tetragonal Mg(BC4N4)2·2H2O (I-42d) / HSE06 / calculated smallest direct band-gap energy Eg,dir 7.31 eV / calculated Eg (with SOC) 7.30 eV
Ca14Si19 (R-3c) / r2SCAN / dNN(Si–Si) 2.34 Å / shortest Ca–Si bond length 2.90 Å
Ni2SbTe3 (C2/m) / r2SCAN / 44 component of the elastic stiffness tensor in Voigt notation 11.0 GPa / 55 component of the elastic stiffness tensor in Voigt notation 10.6 GPa / 66 component of the elastic stiffness tensor in Voigt notation 33.2 GPa / 15 component of the elastic stiffness tensor in Voigt notation 4.9 GPa / 25 component of the elastic stiffness tensor in Voigt notation -4.6 GPa / 35 component of the elastic stiffness tensor in Voigt notation 0.3 GPa
monoclinic CsCuPuCl6 (C2) / r2SCAN+U+rVV10 / abs(m_spin) on Pu (SOC) 3.68 μ_B / total ms (with SOC) 3.85 μB per formula unit